With PBEsol, we obtain for anti-Ruddlesden-Popper Sr4Sb2O (I4/mmm, tetragonal) (+6.75% shear strain between [100] and [001]) a mean nearest-neighbor separation of 2.831 Å, a shortest O–neighbor distance in the first coordination shell of 2.469 Å and a longest O bond length in the first coordination shell of 2.470 Å.
Calculations on Mg3V2Ga (Fd-3m) with PBE yield a largest on-site spin moment of 0.000 μ_B.